Calculated properties

[r2SCAN with HSE06 band edges] β-Si3N4 in P6_3/m, Ce_Si defect (remark: further charges may be stable): emission FWHM at room temperature for hole capture in charge state -1 = 0.59 eV